r2SCAN on HSE06 geometries gives a pair made of calcium substituting for gallium and iron substituting for gallium in wurtzite gallium nitride (charge 0, spin 2, about Cs symmetry, nucleus: Ga with 4 N at 1.93 to 1.98 Å, 3.13 Å from the atom with the most spin, mean of 2 alike) (remark: the isotropic part lacks core polarization; in a test radical the isotropic part was over 25% off the all-electron value) a ⁶⁹Ga isotropic hyperfine coupling of 10.7 MHz and a ⁶⁹Ga anisotropic hyperfine parameter b (A∥ = a + 2b) of 0.81 MHz.